{"formula": "hexagonal BN", "case": "B_N-N_B complex, at the measured lattice, charge -1, spin 1/2, about C1 symmetry, nucleus: B with 3 N at 1.46 to 1.49 Å, 4.88 Å from the atom with the most spin", "xc": "r²SCAN on HSE06 geometries", "remark": "this charge is never the stable one", "CQ(¹¹B) [MHz]": 2.99, "Voronoi spin population of the atom [electrons]": 0.036}